rev-vdW-DF2 gives the Rh_Al defect 2.2 Å beneath the Al/Ir-terminated (110) surface of IrAl a perpendicular height of rhodium measured from the outermost atoms of the clean surface of -2.21 Å, a Rh off-centering distance of 0.04 Å, a distance from the rhodium atom to its nearest iridium neighbor of 2.56 Å, a distance from the rhodium atom to its nearest aluminum neighbor of 2.97 Å, a Bader effective charge of Rh of -0.06 e and a Δr_max (host atoms) of 0.10 Å.

rev-vdW-DF2 predicts that Rh in place of one Si atom 4.4 Å below the Si-terminated tetragonal MoSi2(112) surface has a perpendicular height of rhodium measured from the outermost atoms of the clean surface of -4.14 Å, a Rh off-centering distance of 0.23 Å, a distance from the rhodium atom to its nearest silicon neighbor of 2.51 Å, a distance from the rhodium atom to its nearest molybdenum neighbor of 2.61 Å, a Bader effective charge of Rh of -0.69 e and a Δr_max (host atoms) of 0.18 Å.